At the r2SCAN+rVV10 level, CuAlCOCl4 (space group P-1) shows a distance to the next valence band of 0.00 eV.